C on O's site in a stack of orthorhombic Hf0.5Zr0.5O2 between W(001) electrodes with 6.0 more O per nm² (in the electrode's outer plane at interface 1, at a site bonded to 1 W + 2 Zr, 7.5×10¹³ per cm²) was studied in LAK (remark: one site in one model; the defect moves or rebonds away from this site; only its sign was checked against measurements), where its change in n-type Schottky barrier height, ΔSBH_n (positive with rising EWF) equals -0.23 eV. Within BEEF-vdW on rev-vdW-DF2 geometries, an ordered monolayer of the thiol C11H22S (R-SH → RS* + H*, R = undec-10-enyl, H* on a surface anion) on unmodified WO₃(001) in the monoclinic phase (remark: this kind of calculation missed its lab check; at one density or more, protons moved, so the layer isn't quite the equation's product) is found to have an optimal packing density in terms of energy per molecule, comparing 1.84 and 3.69 of 1.84 molecules/nm². InMe3 adsorbed on 4H-SiC(0001), with one H on each top Si atom (coverage 1.02 per nm², intact) was studied in r2SCAN+rVV10, where its Bader charge on the adsorbate (net, positive for electron loss) equals -0.02 e and its adsorption-induced vacuum level shift equals 0.15 eV. Within scalar-relativistic CCSD(T), a free pair of neutral magnesium and bromine atoms (lowest electronic state found, relative to the separate atoms) (remark: not checked against measurements) is found to have a pair interaction energy at an interatomic distance of 0.2 Å of 8043.1 eV, a pair interaction energy at an interatomic distance of 0.25 Å of 5050.4 eV, a pair interaction energy at an interatomic distance of 0.3 Å of 3305.0 eV, a pair interaction energy at an interatomic distance of 0.35 Å of 2243.4 eV, a pair interaction energy at an interatomic distance of 0.4 Å of 1581.0 eV and a pair interaction energy at an interatomic distance of 0.45 Å of 1154.9 eV.